| crystal | space group | method | result |
|---|---|---|---|
| In2Se5 | Cc, no. 9 | r2SCAN+rVV10 shifted to the HSE06 gap | refractive index in the long-wavelength limit 2.82; high-frequency dielectric constant 7.98; refractive index at a wavelength of 589 nm 3.27; long-wavelength birefringence 0.165; birefringence at 589 nm 0.124; direct absorption onset at α = 1 μm⁻¹ 2.05 eV |
| Zr3Rh2CuAl3 | P-62m, no. 189 | r2SCAN | shear modulus μ 67.3 GPa; modulus of elasticity in tension 176 GPa; Poisson's ratio 0.31; crystallographic density Dx 6.79 g cm⁻³; K 150 GPa; A^U 1.0 |